Simulation summary

[r2SCAN with half a core hole] amorphous indium gallium oxide with an atomic In:Ga ratio of 1:1, O atom (neighbours In at 2.04 Å (which has 5 O), In at 2.05 Å (6 O), In at 2.16 Å (5 O)), defect-free, melt-quenched sample 6, broadened by 1 eV, energy scale aligned to the experimental peak of ZnO (remark: not checked against measurements; a learned potential made the glass): oxygen K-edge photoabsorption cross section at peak 1 of 4 = 1.18 Mb, O K-edge absorption cross section at the 2nd of 4 peaks = 0.90 Mb, peak absorption cross section σ_peak at the oxygen K edge (3rd peak out of 4) = 0.69 Mb, O K-edge absorption cross section at the 4th of 4 peaks = 0.57 Mb
[r2SCAN with a full core hole] amorphous InGaZnO_x (In/Ga/Zn molar ratio 4/2/3), O atom (neighbours Ga at 1.90 Å (which has 4 O), Zn at 2.06 Å (4 O), In at 2.10 Å (4 O), In at 2.29 Å (5 O); 2.2 Å from the defect) at an O vacancy (charge +2; the missing O was bonded to 2 In, 1 Ga and 1 Zn; nearest metals In at 2.1 Å, Zn at 2.3 Å, Ga at 2.5 Å, In at 2.7 Å and In at 3.4 Å), 1 eV broadening applied, energy calibrant: measured ZnO peak (remark: not checked against measurements; a learned potential made the glass): oxygen K-edge photoabsorption cross section at peak 1 of 4 = 0.92 Mb, O K-edge absorption cross section at the 2nd of 4 peaks = 0.89 Mb, peak absorption cross section σ_peak at the oxygen K edge (3rd peak out of 4) = 0.69 Mb, O K-edge absorption cross section at the 4th of 4 peaks = 0.47 Mb
[r2SCAN with half a core hole] amorphous indium zinc oxide with an atomic In:Zn ratio of 2:1, O atom (neighbours In at 2.16 Å (which has 6 O), In at 2.19 Å (6 O), In at 2.20 Å (6 O), In at 2.39 Å (5 O)), defect-free, melt-quenched sample 5, broadened by 1 eV, energy scale aligned to the experimental peak of ZnO (remark: not checked against measurements; a learned potential made the glass): oxygen K-edge photoabsorption cross section at peak 1 of 3 = 0.93 Mb, O K-edge absorption cross section at the 2nd of 3 peaks = 0.90 Mb, peak absorption cross section σ_peak at the oxygen K edge (3rd peak out of 3) = 0.92 Mb
[r2SCAN with half a core hole] amorphous In-Ga-Zn oxide (In:Ga:Zn = 2:1:2), O atom (neighbours Ga at 1.83 Å (which has 4 O), Ga at 1.93 Å (5 O), In at 2.30 Å (5 O), In at 2.58 Å (7 O)), defect-free, quenched sample 5, 1 eV broadening, energy scale calibrated to ZnO's measured peak (remark: not checked against measurements; a learned potential made the glass): oxygen K-edge photoabsorption cross section at peak 1 of 4 = 1.07 Mb, O K-edge absorption cross section at the 2nd of 4 peaks = 1.02 Mb, peak absorption cross section σ_peak at the oxygen K edge (3rd peak out of 4) = 0.92 Mb, O K-edge absorption cross section at the 4th of 4 peaks = 0.81 Mb
[LAK with a full core hole on r2SCAN geometries] Ga2O3 with an amorphous structure, O atom (neighbours Ga at 1.82 Å (which has 4 O), Ga at 1.87 Å (4 O), Ga at 2.11 Å (6 O)), defect-free, melt-quenched sample 5, broadened by 1 eV, energy scale aligned to the experimental peak of ZnO (remark: not checked against measurements; a learned potential made the glass): oxygen K-edge photoabsorption cross section at peak 1 of 3 = 1.29 Mb, O K-edge absorption cross section at the 2nd of 3 peaks = 0.75 Mb, peak absorption cross section σ_peak at the oxygen K edge (3rd peak out of 3) = 0.72 Mb
[LAK with a full core hole on r2SCAN geometries] amorphous gallium zinc oxide with an atomic Ga:Zn ratio of 5:1, O atom (neighbours Ga at 1.85 Å (which has 5 O), Ga at 1.90 Å (3 O), Zn at 1.97 Å (5 O); 3.24 Å from the defect) at an O vacancy (charge 0; the missing O was bonded to 3 Ga; nearest metals Ga at 1.5 Å, Ga at 1.7 Å, Ga at 2.9 Å, Ga at 3.0 Å and Zn at 3.5 Å), 1 eV broadening applied, energy calibrant: measured ZnO peak (remark: not checked against measurements; a learned potential made the glass): oxygen K-edge photoabsorption cross section at peak 1 of 3 = 0.90 Mb, O K-edge absorption cross section at the 2nd of 3 peaks = 1.11 Mb, peak absorption cross section σ_peak at the oxygen K edge (3rd peak out of 3) = 0.38 Mb
[LAK with a full core hole on r2SCAN geometries] amorphous In-Ga oxide (In:Ga = 3:1), O atom (neighbours In at 2.14 Å (which has 5 O), In at 2.19 Å (6 O), In at 2.28 Å (6 O)), defect-free, quenched sample 6, 1 eV broadening, energy scale calibrated to ZnO's measured peak (remark: not checked against measurements; a learned potential made the glass): oxygen K-edge photoabsorption cross section at peak 1 of 2 = 1.06 Mb, O K-edge absorption cross section at the 2nd of 2 peaks = 1.03 Mb
[LAK with a full core hole on r2SCAN geometries] amorphous InGaZnO_x (In/Ga/Zn molar ratio 1/1/2), O atom (neighbours Ga at 1.91 Å (which has 3 O), Zn at 2.11 Å (4 O), In at 2.12 Å (5 O), In at 2.31 Å (6 O); 2.36 Å from the defect) at an O vacancy (charge 0; the missing O was bonded to 1 In, 1 Ga and 1 Zn; nearest metals Ga at 1.4 Å, In at 1.8 Å, Zn at 2.4 Å, Zn at 3.2 Å and Zn at 3.3 Å), 1 eV broadening applied, energy calibrant: measured ZnO peak (remark: not checked against measurements; a learned potential made the glass): oxygen K-edge photoabsorption cross section at peak 1 of 3 = 0.71 Mb, O K-edge absorption cross section at the 2nd of 3 peaks = 1.00 Mb, peak absorption cross section σ_peak at the oxygen K edge (3rd peak out of 3) = 0.82 Mb
[r2SCAN with a full core hole] a-InGaZnO4 model prepared by cooling at 3 K/ps, O atom (neighbours Ga at 1.87 Å (which has 4 O), Zn at 1.99 Å (5 O), In at 2.22 Å (6 O), In at 2.29 Å (6 O)), defect-free, melt-quenched sample 8, broadened by 1 eV, energy scale aligned to the experimental peak of ZnO (remark: not checked against measurements; a learned potential made the glass): oxygen K-edge photoabsorption cross section at peak 1 of 4 = 1.06 Mb, O K-edge absorption cross section at the 2nd of 4 peaks = 1.05 Mb, peak absorption cross section σ_peak at the oxygen K edge (3rd peak out of 4) = 0.49 Mb, O K-edge absorption cross section at the 4th of 4 peaks = 0.44 Mb
[LAK with a full core hole on r2SCAN geometries] amorphous InGaZnO_x (In/Ga/Zn molar ratio 10/1/1), O atom (neighbours Ga at 1.85 Å (which has 5 O), In at 2.08 Å (5 O), In at 2.11 Å (5 O)), defect-free, melt-quenched sample 7, broadened by 1 eV, energy scale aligned to the experimental peak of ZnO (remark: not checked against measurements; a learned potential made the glass): oxygen K-edge photoabsorption cross section at peak 1 of 2 = 1.07 Mb, O K-edge absorption cross section at the 2nd of 2 peaks = 0.85 Mb
[r2SCAN with a full core hole] amorphous In-Zn oxide (In:Zn = 1:2), O atom (neighbours Zn at 2.03 Å (which has 5 O), In at 2.09 Å (3 O), In at 2.11 Å (5 O), Zn at 2.14 Å (4 O); 2.93 Å from the defect) at an O vacancy (charge 0; the missing O was bonded to 3 In and 1 Zn; nearest metals In at 1.2 Å, Zn at 2.1 Å, In at 2.3 Å, In at 3.1 Å and In at 3.2 Å), 1 eV broadening, energy scale calibrated to ZnO's measured peak (remark: not checked against measurements; a learned potential made the glass; the structure isn't a minimum in HSE06): oxygen K-edge photoabsorption cross section at peak 1 of 2 = 1.10 Mb, O K-edge absorption cross section at the 2nd of 2 peaks = 0.44 Mb
[LAK with a full core hole on r2SCAN geometries] amorphous InGaZnO_x (In/Ga/Zn molar ratio 3/2/1), O atom (of a hydroxyl; neighbours Ga at 1.88 Å (which has 4 O), Zn at 2.07 Å (5 O); H at 0.969 Å; 0.97 Å from the defect) at interstitial H (charge +1; as a hydroxyl; nearest metals Ga at 2.4 Å, Zn at 2.5 Å, Ga at 2.8 Å, Zn at 2.9 Å and Ga at 3.1 Å), 1 eV broadening applied, energy calibrant: measured ZnO peak (remark: not checked against measurements; a learned potential made the glass): height of the only peak in the O K-edge absorption cross-section = 1.58 Mb